Simulation summary

Within PBE, the (10-10) surface plane of NiAs-type BiNi (space group P63/mmc) (14.5-Å-thick slab) is found to have a surface energy γ of 0.66 J/m².
The (001) surface plane of alpha-MoSi2 (15.6-Å-thick slab) was studied in SevenNet-0 (machine-learned potential), where its surface energy γ equals 1.18 J/m².
Within PET-MAD-S 1.6 (machine-learned potential), the (110) surface plane of AgCu2Pt (space group Pmm2) (6.6-Å-thick slab) is found to have a surface energy γ of 1.35 J/m².
The (10-10) surface plane of wurtzite AsIn (11.2-Å-thick slab) was studied in PBEsol+D3, where its surface energy γ equals 0.64 J/m². Measurements on AsIn (F-43m) find a surface energy of 0.43 J/m² (single crystal, (110) face, indentation).
Within vdW-DF-cx, the (001) surface plane of Ir2Pd3 (space group Immm) (20.3-Å-thick slab) (remark: doubtful: it includes the strain energy of another functional's geometry) is found to have a surface energy γ of 2.36 J/m².
The (11-20) surface plane of wurtzite HgS (4.2-Å-thick slab) was studied in PBEsol, where its surface energy γ equals 0.17 J/m².
Within PBE, the (100) surface of orthorhombic NiGe (space group Pnma) (10.8 Å film) is found to have a surface energy γ of 1.69 J/m².
The (101) surface of PdPb2 (space group I4/mcm) (11.1 Å film) was studied in PET-OMat-S (machine-learned potential), where its surface energy γ equals 0.46 J/m².